First-principles data

CaF2 (Fm-3m), C migration by the interstitial mechanism, fluorite-type, charge -2, unpaired electrons: 2 by HSE06 hybrid DFT (remark: In r2SCAN a form with the displaced host atom further from the guest, or the host further rearranged, lies up to 0.3 eV below the lowest compact form) -> ΔEm for migration in the (1 1 1) plane 0.61 eV
orthorhombic Si2N2O, diffusion of interstitial lithium, q=+1 by RPA+ on HSE06's orbitals (remark: this method missed its lab check) -> barrier height for migration in the [0 0 1] direction 0.18 eV
AlN, diffusion of the Ca_Al-V_Al complex, q=-4 by r2SCAN meta-GGA (remark: The guest and the vacancy have formal charges of one sign, so they may repel, and be kept together only by the definition) -> ΔEm for migration in the (0 0 1) plane 2.62 eV, energy of the highest saddle point for an impurity jump 0.56 eV, 3D migration energy Em (upper bound) 3.16 eV
ZrO2 (P21/c), Y migration by the vacancy mechanism, monoclinic, on Zr's site, paired with a vacancy of Zr, charge -5 by HSE06 hybrid DFT (remark: The guest and the vacancy have formal charges of one sign, so they may repel, and be kept together only by the definition) -> ΔEm ([0 0 1] direction) 2.46 eV, energy of the highest saddle point for an impurity jump 2.44 eV